First-principles data

crystal & symmetry & system & theory & remark & result \\
\hline
HfO2/SiO2 on Si(001) & - & Si atom (bonded to 4 Si at 2.34 to 2.38 Å; 2.7 Å from the defect's centre; 1.8 Å into the Si from the Si/SiO2 interface at the channel's upper face) at interstitial H (charge -1; 0.9 Å into the Si from the Si/SiO2 interface at the channel's upper face) in a stack & PBEsol ΔSCF on HSE06 geometries & atoms' shifts narrowly missed their lab check; one small model of the interface; the frozen core made Si's shifts 12% too large in test molecules & core-level Si 2p binding-energy shift (relative to the mean line inside the Si without the defect) -0.75 eV; initial-state part of the Si 2p shift (relative to the mean line inside the Si without the defect) -0.85 eV; final-state (screening) part of the Si 2p shift (relative to the mean line inside the Si without the defect) 0.10 eV \\
a-SiO2-coated MoS2 monolayer & - & Si atom (bonded to 4 O at 1.58 to 1.76 Å; 2.3 Å from the defect's centre; 2.9 Å into the amorphous SiO2 from the interface) at an O vacancy (charge +2; 2.7 Å into the amorphous SiO2 from the interface) in a stack & PBEsol ΔSCF on HSE06+D3(BJ) geometries & atoms' shifts narrowly missed their lab check; one small model of the interface; atoms move off their sites; not converged with the cell's size; the frozen core made Si's shifts 12% too large in test molecules & core-level Si 2p binding-energy shift (relative to the mean line inside the amorphous SiO2 without the defect) 1.20 eV; initial-state part of the Si 2p shift (relative to the mean line inside the amorphous SiO2 without the defect) 2.09 eV; final-state (screening) part of the Si 2p shift (relative to the mean line inside the amorphous SiO2 without the defect) -0.89 eV \\
monoclinic HfO2(001) on amorphous SiO2 & - & Si atom (bonded to 4 O at 1.58 to 1.80 Å; 3.1 Å from the defect's centre; 3.8 Å into the amorphous SiO2 from the interface) at an O vacancy (charge +2; 2.0 Å into the amorphous SiO2 from the interface) in a stack & HSE06 ΔSCF & atoms' shifts narrowly missed their lab check; one small model of the interface; atoms move off their sites; the frozen core made Si's shifts 12% too large in test molecules & core-level Si 2p binding-energy shift (relative to the mean line inside the amorphous SiO2 without the defect) 1.56 eV \\
(001)Si/SiO2 structure (model no. 3) & - & Si atom (bonded to 1 H at 1.49 Å and 3 Si at 2.27 to 2.36 Å; bonded to the added H; 2.0 Å into the Si from the interface) at a Si vacancy with added H (charge +1; 3.1 Å into the Si from the interface) in a stack & r2SCAN ΔSCF on HSE06 geometries & atoms' shifts narrowly missed their lab check; one small model of the interface; atoms move off their sites; the frozen core made Si's shifts 12% too large in test molecules & core-level Si 2p binding-energy shift (relative to the mean line inside the Si without the defect) 0.09 eV \\
zircon-type ZrSiO4 & - & hydrogen-lanthanum pair (H_i–La_Zr), charge 0, atom: Si with 4 O at 1.58 to 1.70 Å, 2.2 Å from the defect & HSE06 ΔSCF on r2SCAN geometries & such values missed their lab check; the frozen core may make Si's shifts 10 to 20% too large & core-level Si 2p binding-energy shift (relative to the perfect crystal) 0.46 eV \\
4H-silicon carbide & P63mc & sulfur-boron pair (S_C–B_C), 4H polytype, charge -1, on the C site with 4 Si at 1.88 to 1.90 Å and the C site with 4 Si at 1.89 Å, atom: Si with 2 C at 1.85 to 1.86 Å, 1 B at 1.87 Å and 1 S at 2.18 Å, 1.9 Å from the defect & r2SCAN ΔSCF & such values missed their lab check; the frozen core may make Si's shifts 10 to 20% too large & core-level Si 2p binding-energy shift (relative to the same site in the perfect crystal) -0.59 eV; core-level Si 2p binding-energy shift (relative to the mean over Si's sites in the perfect crystal) -0.57 eV; initial-state part of the Si 2p shift (relative to the same site in the perfect crystal) -0.49 eV; final-state (screening) part of the Si 2p shift (relative to the same site in the perfect crystal) -0.10 eV \\
nitrided SiO2 on the polar faces of 4H-SiC & - & Si atom (bonded to 2 O at 1.64 to 1.66 Å, 1 N at 1.80 Å and 1 Si at 2.58 Å; 1.5 Å from the defect's centre; 2.6 Å into the amorphous SiO2 from the interface at the Si face (0001) of 4H-SiC) at an O vacancy (charge 0; 3.9 Å into the amorphous SiO2 from the interface at the Si face (0001) of 4H-SiC) in a stack & HSE06 ΔSCF & atoms' shifts narrowly missed their lab check; one small model of the interface; the frozen core made Si's shifts 12% too large in test molecules & core-level Si 2p binding-energy shift (relative to the same atom without the defect) -0.68 eV \\
HfO2/SiO2 on Si0.75Ge0.25(001) strained to Si & - & Si atom (bonded to 1 O at 1.63 Å, 1 S at 1.99 Å and 2 Ge at 2.45 to 2.46 Å; bonded to the added S; 0.1 Å into the Si0.75Ge0.25 from the Si0.75Ge0.25/SiO2 interface at the channel's lower face) at a Si dangling bond (backed by two Ge and one O) with added S (charge 0; spin moment 1 μB; 0.8 Å into the amorphous SiO2 from the Si0.75Ge0.25/SiO2 interface at the channel's lower face) in a stack & r2SCAN ΔSCF on HSE06 geometries & atoms' shifts narrowly missed their lab check; one small model of the interface; the alloy is an ordered stand-in; the mean of any spin-split line; includes a move of the unpaired electrons, which photoemission may not show; the frozen core made Si's shifts 12% too large in test molecules & core-level Si 2p binding-energy shift (relative to the same atom without the defect) -0.59 eV \\
Si3N4/GaN stack with interfaces on the polar GaN faces & - & Si atom (bonded to 4 N at 1.68 to 1.96 Å; 2.4 Å from the defect's centre; 4.9 Å into the amorphous Si3N4 from the interface at the Ga face (0001) of GaN) at an N vacancy (charge +3; 3.7 Å into the amorphous Si3N4 from the interface at the Ga face (0001) of GaN) in a stack & HSE06 ΔSCF & atoms' shifts narrowly missed their lab check; one small model of the interface; includes a wider rearrangement of the stack; a bond of the stack has broken; a lower structure may be missing; the frozen core made Si's shifts 12% too large in test molecules & core-level Si 2p binding-energy shift (relative to the same atom without the defect) 1.42 eV \\
coherent Si0.5Ge0.5/Si(001) heterostructure with Si0.5Ge0.5 strained to the substrate & - & Si atom (bonded to 2 Si at 2.35 to 2.61 Å and 2 Ge at 2.40 to 2.48 Å; 2.0 Å from the defect's centre; 4.6 Å into the Si0.5Ge0.5 from the interface) at a Si vacancy (charge -2; 3.5 Å into the Si0.5Ge0.5 from the interface) in a stack & r2SCAN ΔSCF on HSE06 geometries & atoms' shifts narrowly missed their lab check; one small model of the interface; the frozen core made Si's shifts 12% too large in test molecules & core-level Si 2p binding-energy shift (relative to the same atom without the defect) -0.69 eV \\
SiO2 on Si0.75Ge0.25(110) strained to Si & - & Si atom (bonded to 1 B at 2.07 Å, 2 Si at 2.35 to 2.36 Å and 1 Ge at 2.45 Å; bonded to the added B; 0.8 Å into the Si0.75Ge0.25 from the interface) at a Si dangling bond (backed by two O and one Si) with B in place of the Si (charge 0; 1.1 Å into the amorphous SiO2 from the interface) in a stack & r2SCAN ΔSCF on HSE06 geometries & atoms' shifts narrowly missed their lab check; one small model of the interface; the frozen core made Si's shifts 12% too large in test molecules & core-level Si 2p binding-energy shift (relative to the same atom without the defect) 0.07 eV \\
Si4O5N2 on (001) silicon & - & Si atom (bonded to 1 H at 1.51 Å, 1 O at 1.66 Å and 2 Si at 2.32 to 2.35 Å; bonded to the added H; 1.1 Å into the Si from the interface) at a regular Si-Si bond with added 2 H (charge +2; 0.6 Å into the Si from the interface) in a stack & PBEsol ΔSCF on HSE06 geometries & atoms' shifts narrowly missed their lab check; one small model of the interface; the frozen core made Si's shifts 12% too large in test molecules & core-level Si 2p binding-energy shift (relative to the same atom without the defect) 0.77 eV; initial-state part of the Si 2p shift (relative to the same atom without the defect) 0.69 eV; final-state (screening) part of the Si 2p shift (relative to the same atom without the defect) 0.08 eV \\
amorphous SiO2 with an amorphous Al2O3 overlayer & - & Si atom (bonded to 4 O at 1.58 to 1.65 Å; 3.1 Å from the defect's centre; 6.1 Å into the amorphous SiO2 from the other interface) at an O vacancy (charge +2; 4.8 Å into the amorphous SiO2 from the interface) in a stack & PBEsol ΔSCF on HSE06 geometries & atoms' shifts narrowly missed their lab check; one small model of the interface; atoms move off their sites; the frozen core made Si's shifts 12% too large in test molecules & core-level Si 2p binding-energy shift (relative to the mean line inside the amorphous SiO2 without the defect) 1.02 eV; initial-state part of the Si 2p shift (relative to the mean line inside the amorphous SiO2 without the defect) 0.99 eV; final-state (screening) part of the Si 2p shift (relative to the mean line inside the amorphous SiO2 without the defect) 0.03 eV \\
Si3N4 on (111) silicon & - & Si atom (bonded to 3 N at 1.76 to 1.87 Å and 1 Si at 2.50 Å; 2.1 Å from the defect's centre; 1.1 Å into the amorphous Si3N4 from the interface) at an N vacancy (charge -1; 1.2 Å into the amorphous Si3N4 from the interface) in a stack & r2SCAN ΔSCF on HSE06 geometries & atoms' shifts narrowly missed their lab check; one small model of the interface; the frozen core made Si's shifts 12% too large in test molecules & core-level Si 2p binding-energy shift (relative to the same atom without the defect) -2.03 eV \\
orthorhombic-phase (100) Hf0.5Zr0.5O2 on top of a-SiO2 & - & Si atom (bonded to 3 O at 1.61 to 1.62 Å and 1 Si at 2.33 Å; 1.2 Å from the defect's centre; 5.7 Å into the amorphous SiO2 from the interface) at an O vacancy (charge 0; 5.8 Å into the amorphous SiO2 from the interface) in a stack & HSE06 ΔSCF & atoms' shifts narrowly missed their lab check; one small model of the interface; the alloy is an ordered stand-in; the frozen core made Si's shifts 12% too large in test molecules & core-level Si 2p binding-energy shift (relative to the mean line inside the amorphous SiO2 without the defect) -0.83 eV \\
α-gallium nitride & - & silicon-scandium pair (Si_Ga–Sc_Ga), charge +1, atom: Si with 4 N at 1.75 to 1.79 Å, part of the defect & HSE06 ΔSCF on r2SCAN geometries & such values missed their lab check; the frozen core may make Si's shifts 10 to 20% too large & core-level Si 2p binding-energy shift (relative to Si on Ga's site at charge +1) -0.08 eV \\